Calculated properties

Task: estimate the GGA-PBEsol result for Ba2SSe (space group R-3m) (uniaxial strain ∥ [0001]: -1.6%).
Answer: energy relative to the unstrained cell 1.231 meV/atom and uniaxial stress, positive in tension -0.692 GPa

Q: What does r²SCAN give for Ge4RuP4 (space group P1) (-3% (001) biaxial strain)?
A: The energy relative to the unstrained cell is 25.01 meV/atom and the mean in-plane stress, positive in tension is -7.637 GPa.